compound	space group	case	functional	remark	result	measured
ZnCrPO5	P-1	neutral O vacancy (VO) (site 1 of 3), calculated in a cell of 32 atoms	HSE	-	theoretical maximum bandgap in the neighbourhood of the Fermi energy 2.945 eV; theoretical gap between the highest occupied and lowest unoccupied levels 2.945 eV; total spin moment ms of the cell 0.000 Bohr magnetons; maximum site-projected spin moment 2.628 Bohr magnetons	-
Cs2Ni3S4	Fmmm	neutral S interstitial (S_i), calculated in a cell of 36 atoms	RS-DDH	-	theoretical maximum bandgap in the neighbourhood of the Fermi energy 2.502 eV; theoretical gap between the highest occupied and lowest unoccupied levels 2.502 eV	-
CdSn2S3	Imm2	neutral S vacancy (VS) (4-fold site), calculated in a cell of 30 atoms	DFT-LDA	-	theoretical maximum bandgap in the neighbourhood of the Fermi energy 0.618 eV; theoretical gap between the highest occupied and lowest unoccupied levels 0.618 eV	-
Ag3CdBi8S15	P1	pair in the middle configuration	HSE	-	theoretical maximum bandgap in the neighbourhood of the Fermi energy 1.173 eV; theoretical gap between the highest occupied and lowest unoccupied levels 0.000 eV	-
ScAgSe2	P-42_1m	neutral Sc vacancy (VSc), calculated in a cell of 32 atoms	HSE	-	theoretical maximum bandgap in the neighbourhood of the Fermi energy 1.474 eV; theoretical gap between the highest occupied and lowest unoccupied levels 0.000 eV	-
fergusonite LuNbO4	C2/c	-	HSE12	-	theoretical maximum bandgap in the neighbourhood of the Fermi energy 5.792 eV; theoretical gap between the highest occupied and lowest unoccupied levels 5.792 eV	-
CaScAsO	Pmma	neutral As-on-Sc antisite defect (AsSc), calculated in a cell of 32 atoms	r2SCAN0	-	theoretical maximum bandgap in the neighbourhood of the Fermi energy 1.915 eV; theoretical gap between the highest occupied and lowest unoccupied levels 1.915 eV	-
Tl2CO3	C2/m	-	r²SCAN	-	theoretical maximum bandgap in the neighbourhood of the Fermi energy 3.264 eV; theoretical gap between the highest occupied and lowest unoccupied levels 3.264 eV	-
Rb6HgS4	P6_3mc	substitutional Au on the Hg site (AuHg), 1 of 4 replaced	PBE0-1/3	doubtful	theoretical maximum bandgap in the neighbourhood of the Fermi energy 1.989 eV	-
CsCuC2	P42/mmc	neutral Cu vacancy, 32-atom cell	N12-SX	-	theoretical maximum bandgap in the neighbourhood of the Fermi energy 2.170 eV; theoretical gap between the highest occupied and lowest unoccupied levels 0.467 eV; total spin moment ms of the cell 1 Bohr magnetons	-
ordered PbSe0.625Te0.375	P2/m	substitutional Li on the Pb site (LiPb) (site 3 of 4), 1 of 16 replaced	HSE	-	theoretical maximum bandgap in the neighbourhood of the Fermi energy 0.525 eV; theoretical gap between the highest occupied and lowest unoccupied levels 0.000 eV	-
P	Amm2	-	r2SCAN+D3(BJ)	-	theoretical maximum bandgap in the neighbourhood of the Fermi energy 1.015 eV; theoretical gap between the highest occupied and lowest unoccupied levels 1.015 eV	P (bulk phosphorene (black phosphorus)): band gap 0.3 eV (298 K, bulk)
tilasite (CaMgAsO4F)	-	substitutional P on the O site (PO) (3-fold site), 6.25% P doping	HSE	-	theoretical maximum bandgap in the neighbourhood of the Fermi energy 2.086 eV; theoretical gap between the highest occupied and lowest unoccupied levels 2.001 eV; total spin moment ms of the cell 1 Bohr magnetons; maximum site-projected spin moment 0.409 Bohr magnetons	-
KCu3Se2	C2/m	substitutional Ni on the Cu site (NiCu) (9-fold site), 1 of 18 replaced	HISS	-	theoretical maximum bandgap in the neighbourhood of the Fermi energy 1.427 eV; theoretical gap between the highest occupied and lowest unoccupied levels 1.427 eV; total spin moment ms of the cell 1 Bohr magnetons; maximum site-projected spin moment 0.919 Bohr magnetons	-
chalcopyrite AgInSe2	I-42d	-	PBE0	-	theoretical maximum bandgap in the neighbourhood of the Fermi energy 1.569 eV; theoretical gap between the highest occupied and lowest unoccupied levels 1.569 eV	band gap 1.18 eV
La2W2O9	P-1	substitutional Ta on the W site (TaW) (5-fold site), 1 of 4 replaced	optPBE-vdW	-	theoretical maximum bandgap in the neighbourhood of the Fermi energy 2.607 eV; theoretical gap between the highest occupied and lowest unoccupied levels 0.668 eV	-